* Hf2MoGa5 (space group I4/mmm), neutral Ga vacancy (next to 8 Ga and 4 Hf), 32-atom cell: r²SCAN mean outward shift of the defect site's first shell of neighbours -0.011 Å, largest shift of a host atom 0.056 Å